DFT results

Task: estimate the PBEsol result for Al<sub>6</sub>Ni<sub>5</sub>Pd in C2/m, monoclinic ((010) in-plane biaxial strain of +1.5%, no out-of-plane cell relaxation).
Answer: density of states N(E) averaged over approximately E<sub>F</sub> ± 0.4 eV 0.419 states/eV per atom, strain energy 5.787 meV/atom and average in-plane normal stress (+ tensile, − compressive) 5.092 GPa

Q: What does vdW-DF-cx give for NbZrHf<sub>2</sub>O<sub>8</sub> in Amm2, orthorhombic (under +4.5% shear between [001] and [010]) (remark: doubtful)?
A: The density of states N(E) averaged over approximately E<sub>F</sub> ± 0.4 eV is 0.300 states/eV per atom.

Q: What does PBE give for SnWGe<sub>2</sub>O<sub>8</sub> in P2/m, monoclinic?
A: The density of states N(E) averaged over approximately E<sub>F</sub> ± 0.4 eV is 0.198 states/eV per atom.

Q: What does r2SCAN give for Al<sub>8</sub>Cu<sub>3</sub>Co in C2, monoclinic (ε<sub>biax</sub> = +1.5% in the (001) plane)?
A: The density of states N(E) averaged over approximately E<sub>F</sub> ± 0.4 eV is 0.366 states/eV per atom.

Task: estimate the LDA result for Ni<sub>2</sub>PdSi<sub>3</sub> in P4mm, tetragonal ([100] axis strained uniaxially by +2%).
Answer: density of states N(E) averaged over approximately E<sub>F</sub> ± 0.4 eV 0.274 states/eV per atom, strain energy 0.393 meV/atom and longitudinal stress in uniaxial tension (+) or compression (−) 0.520 GPa

Q: What does PBEsol give for NbTaTi<sub>2</sub>O<sub>8</sub> in Pm, monoclinic (ε<sub>biax</sub> = +1.6% in the (100) plane) (remark: doubtful)?
A: The density of states N(E) averaged over approximately E<sub>F</sub> ± 0.4 eV is 0.493 states/eV per atom.

Q: What does optB86b-vdW give for Ni<sub>3</sub>CoTi<sub>4</sub>Si<sub>4</sub> in Pm, monoclinic?
A: The density of states N(E) averaged over approximately E<sub>F</sub> ± 0.4 eV is 0.674 states/eV per atom.

Q: What does WC give for Ni<sub>2</sub>BaPAs in P4mm, tetragonal (non-spin-polarized) (remark: doubtful)?
A: The density of states N(E) averaged over approximately E<sub>F</sub> ± 0.4 eV is 0.712 states/eV per atom.

Task: estimate the PBE result for WSiC<sub>2</sub> in P3m1, trigonal.
Answer: density of states N(E) averaged over approximately E<sub>F</sub> ± 0.4 eV 0.331 states/eV per atom

Q: What does PBEsol give for SnSi2C3 in Cm?
A: The density of states N(E) averaged over approximately E<sub>F</sub> ± 0.4 eV is 0.239 states/eV per atom.

Task: estimate the PBE result for Ga<sub>6</sub>Ir<sub>6</sub>Mg in P6/mmm, hexagonal (in the MgCo<sub>6</sub>Ga<sub>6</sub> lattice).
Answer: density of states N(E) averaged over approximately E<sub>F</sub> ± 0.4 eV 0.586 states/eV per atom

Task: estimate the optB88-vdW result for AuIn5Se8 in F-43m.
Answer: density of states N(E) averaged over approximately E<sub>F</sub> ± 0.4 eV 0.266 states/eV per atom